Calculated properties

Within evGW@r2SCAN, NiRe2O8 (P-3m1) (+3% biaxial strain in the (0001) plane) is found to have a theoretical VBM–CBM gap of 6.34 eV.